Simulation summary

## amorphous SiO2 with 4.1 OH per nm², reaction [C4H7O2]* + HfCp(NMe2)3 → NMe2* + [C4H7O2]Hf(C5H5)(NMe2)2 (HfCp(NMe2)3 = (cyclopentadienyl)tris(dimethylamido)hafnium) at a full inhibitor layer of butanoic acid (bound by nPrCOOH + OH* → C4H7O2* + H2O; 3.4 per nm²), 1.45 nm² cell
rev-vdW-DF2//r2SCAN+rVV10 results
remark: not checked against measurements; from a constrained structure, not a true saddle; one patch of a glass that a learned potential made; the slab has a lower form
transition-state energy (relative to the separated reactants): 1.47 eV
activation barrier (from the adsorbed state): 2.26 eV